Simulation summary

- VCrK2F6 (Fm-3m): r²SCAN max. atomic moment 3.09 Bohr magnetons, net magnetization 0.08 T, FM stabilisation energy against the most favourable competing order -21 meV per magnetic atom
- CoNaAs (P4/nmm): r²SCAN average volume per atom 17.4 Å³ per atom
- AgRhDy2 (P4/mmm): r²SCAN (remark: 4f moments left out) net magnetization 0.00 Bohr magnetons per atom
- Be2SrN2 (I4/mcm): r2SCAN+rVV10 net magnetization 0.00 Bohr magnetons per atom
- Os3TlO9 (P6mm): r²SCAN net magnetization 0.00 Bohr magnetons per atom
- GaMgSe2Br (P-3m1): DD-r2SCANH with spin-orbit coupling calculated energy gap 2.16 eV
- Ca4NiPt4Ag (Pmmm): r²SCAN net magnetization 0.03 Bohr magnetons per atom
- FeTlO2 (I-42d): r2SCAN linear response linear-response magnon bandwidth W 179 meV, Weiss temperature from linear-response exchange parameters -1484 K, magnon velocity from linear response 55.7 km/s